First-principles data

PBEsol run on Mg4RbSb3 in P4/mmm, at 2 GPa (remark: doubtful) finished: static dielectric constant = 15
PBEsol run on Cd2Mg2NaP3 in R-3m finished: electron effective mass = 0.08 electron masses
r2SCAN run on AuCu2Zn in P4/mmm finished: resistivity times mean free path, ρλ (in the basal plane) = 7.820 10⁻¹⁶ Ω m², resistivity times mean free path, ρλ (along c) = 8.200 10⁻¹⁶ Ω m²
optB86b-vdW run on ZnCdZrSc in P4mm (remark: doubtful: it includes the strain energy of another functional's geometry) finished: formation energy = -0.3 eV per atom
PBEsol run on SnGa2Ni2 in P-3m1, -3% biaxial strain in the (0001) plane finished: volume = 15 Å³ per atom
r2SCAN run on SrLaAg2Ga2 in P-3m1, +1.2% uniaxial strain along [11-20] finished: density = 6.382 g/cm³, mean distance to the nearest neighbour = 2.907 Å, shortest distance from Sr to its first shell of neighbours = 3.432 Å
PBEsol run on Ga6CuLa in P4/mmm finished: bulk modulus = 84 GPa
HSE06+D3(BJ) run on Bi3GaSe6 in R3m finished: calculated band gap = 0.4 eV
PBEsol run on Ni5Ta in P-62m, -4.5% uniaxial strain along [0001], other dimensions held finished: lowest optical phonon at the zone centre (negative if imaginary) = 162.8 cm⁻¹
r2SCAN run on Al2B3N4Sb in Imm2 finished: density of states within about 0.2 eV of the Fermi level = 0.102 states/eV per atom
optB88-vdW run on SrCaGe2Se4 in P2/m, +2.4% biaxial strain in the (001) plane finished: energy relative to the unstrained cell = 7.176 meV/atom, mean in-plane stress, positive in tension = 1.805 GPa
HSE06 run on Au2CuLa in I4/mmm (remark: without LO-TO splitting) finished: highest zone-center phonon = 133 cm⁻¹